InNaSe₂ (P3̄m1), biaxially strained by -3% in the (0001) plane, cell otherwise fixed
functional: PBEsol
lowest optical phonon at the zone centre (negative if imaginary): 113.7 cm⁻¹